Calculated properties

HSEsol run on silver perrhenate (I4_1/a, No. 88), (001)-oriented surface, 14.5 Å thick film finished: ionization potential = 8.67 eV
PET-OMAD-S (machine-learned potential) run on RuIn3 (P4_2/mnm, No. 136), (001)-oriented surface, 10.9 Å thick film finished: surface energy = 1.41 J/m²
PBE+D3(BJ) run on In5GaSe5S (Cm, No. 8), two-dimensional (2D) nanosheet, thickness 1 layer finished: cleavage energy = 0.30 J/m²
DFT-PBE run on zinc-blende indium(III) antimonide (F-43m, No. 216), (110)-oriented surface, 7.0 Å thick film finished: surface energy = 0.38 J/m²
DFT-r2SCAN run on hafnium orthosilicate (I4_1/amd, No. 141), (110)-oriented surface, 9.4 Å thick film finished: ionization potential = 8.26 eV
DFT-r2SCAN run on Mg2Cd2HgTeSe4 (C2, No. 5), (100)-oriented surface, 4.8 Å thick film finished: ionization potential = 5.91 eV
DFT-PBE run on TaNbN (P4/nmm), O substituting for N, 1 in 8 (remark: doubtful: it includes the strain energy of another functional's geometry) finished: substitution energy = -1.08 eV
DFT-HSE06 run on Na2Cu2TeO6 (C2/m) finished: largest spin moment on one atom = 0.735 μB
WC run on SrCuSb (P6_3/mmc, No. 194) (remark: doubtful) finished: density of states within about 0.2 eV of the Fermi level = 0.051 states/eV per atom
DFT-PBEsol run on FeCoB2 (Pmn21), Al substituting for Fe, 25% Al finished: density of states within about 0.4 eV of the Fermi level = 0.527 states/eV per atom, spin polarisation near the Fermi level = -12.33 %, net spin moment of the cell = 0.825 μB, largest spin moment on one atom = 0.493 μB
PET-MAD-S 1.6+D3(BJ) (machine-learned potential) run on ordered Cs0.5Na0.5F (R-3m, No. 166), (11-20)-oriented surface, 3.8 Å thick film finished: surface energy = 0.24 J/m²
DFT-r2SCAN run on SnPbPBr (P2/m) finished: volume = 28.5 Å³ per atom